Calculated properties

orthorhombic Co2Si(100)/α-Ga(001) junction | r2SCAN+rVV10 | interfacial work of separation: 3.71 J/m^2 | shortest film–substrate distance: 2.33 Å | contact potential across the interface: -0.13 eV
F-43m CdTe(100) on P-4m2 CdZnTe2(001) [zincblende (100)], fit 4 | r2SCAN+rVV10 | interfacial work of separation: 1.50 J/m^2 | shortest cross-interface distance d_min: 2.65 Å | interface dipole: -0.05 eV
Pm-3m FeNi3(100) on P6/mmm YB2(10-11) | r2SCAN+rVV10 | interfacial work of separation: 3.71 J/m^2 | shortest film–substrate distance: 2.13 Å | contact potential across the interface: 1.51 eV
cubic TbHg(100)/orthorhombic Rb2Se3(010) junction | r2SCAN+rVV10 (remark: this method failed a lab check: work of separation) | interfacial work of separation: 0.79 J/m^2
cubic CeO2(110)/cubic InSb(110) junction | r2SCAN+rVV10 | interfacial work of separation: 0.50 J/m^2 | shortest film–substrate distance: 2.15 Å | interface dipole: -1.50 eV
fcc Co(110)/orthorhombic Sr2PdO3(001) junction | r2SCAN+rVV10 (remark: this method failed a lab check: work of separation) | interfacial work of separation: 1.76 J/m^2
Fm-3m Co2FeSi(110) on F-43m GaP(110) | r2SCAN+rVV10 (remark: this method failed a lab check: work of separation) | interfacial work of separation: 2.17 J/m^2
P63mc BeO(10-10) on P42/mnm FeGa3(111) | r2SCAN+rVV10 | interfacial work of separation: 0.66 J/m^2 | shortest film–substrate distance: 2.02 Å | interface dipole: -0.29 eV
R-3m CuAlO2(01-12) on Pnma GeSe(100) | r2SCAN+rVV10 | interfacial work of separation: 0.56 J/m^2 | shortest film–substrate distance: 2.73 Å | interface dipole: 0.03 eV
stannite Cu2CdSnTe4(001)/orthorhombic SiS2(010) junction | r2SCAN+rVV10 | interfacial work of separation: 0.17 J/m^2 | shortest film–substrate distance: 2.36 Å | interface dipole: 0.60 eV
cubic CuBr(110)/cubic AlAs(110) junction | r2SCAN+rVV10 | interfacial work of separation: 1.05 J/m^2 | shortest cross-interface distance d_min: 2.29 Å | interface dipole: -0.32 eV
CaCu5-type YCo5(10-10)/hexagonal Pt2Si3(0001) junction | r2SCAN+rVV10 | interfacial work of separation: 3.54 J/m^2 | shortest film–substrate distance: 2.25 Å | contact potential across the interface: 0.52 eV
cubic TiW(100) [bcc (100)]/monoclinic TiS3(10-1) junction | r2SCAN+rVV10 (remark: this method failed a lab check: work of separation) | interfacial work of separation: 4.46 J/m^2
cubic Mg3NF3(100)/monoclinic As2Te3(100) junction | r2SCAN+rVV10 | interfacial work of separation: 0.25 J/m^2 | shortest film–substrate distance: 3.05 Å | interface dipole: -0.11 eV
Au(001)–CuAl2-type Ta2B(101) interface | r2SCAN+rVV10 | interfacial work of separation: 3.73 J/m^2 | effective work of adhesion min(W_sep, 2γ_metal): 2.79 J/m^2 | contact angle: 0 deg | interfacial spacing d: 1.82 Å
cubic LaS(100)/cubic GaAs(110) junction | r2SCAN+rVV10 (remark: this method failed a lab check: work of separation) | interfacial work of separation: 1.17 J/m^2
hexagonal VP(10-10)/cubic RbF(100) junction | r2SCAN+rVV10 (remark: this method failed a lab check: work of separation) | interfacial work of separation: 0.21 J/m^2
Ir(111)–MnP-type PtSi(011) interface | r2SCAN+rVV10 (remark: this method failed its lab check) | interfacial work of separation: 3.59 J/m^2 | effective work of adhesion min(W_sep, 2γ_metal): 3.59 J/m^2 | contact angle: 76 deg
tetragonal MoO2(001)/α-Ti2Se(100) junction | r2SCAN+rVV10 | interfacial work of separation: 3.58 J/m^2 | shortest film–substrate distance: 1.93 Å | contact potential across the interface: 0.87 eV
rhombohedral KPrO2(0001)/orthorhombic CaSO4(100) junction | r2SCAN+rVV10 | interfacial work of separation: 0.29 J/m^2 | shortest film–substrate distance: 2.90 Å | interface dipole: -0.09 eV
cubic RbF(100)/orthorhombic La3TaO7(100) junction | r2SCAN+rVV10 | interfacial work of separation: 0.68 J/m^2 | shortest film–substrate distance: 2.47 Å | interface dipole: 0.31 eV
P21/c NdSe2(100) on F-43m BeTe(110) | r2SCAN+rVV10 | interfacial work of separation: 0.55 J/m^2 | shortest film–substrate distance: 2.30 Å | interface dipole: -0.32 eV
hexagonal Tc(0001)/monoclinic Ta2O5(100) junction | r2SCAN+rVV10 (remark: this method failed a lab check: work of separation) | interfacial work of separation: 1.80 J/m^2
monoclinic Hf2Te(100)/orthorhombic Cu2SnTe3(121) junction | r2SCAN+rVV10 | interfacial work of separation: 1.33 J/m^2 | shortest film–substrate distance: 2.82 Å | contact potential across the interface: -0.80 eV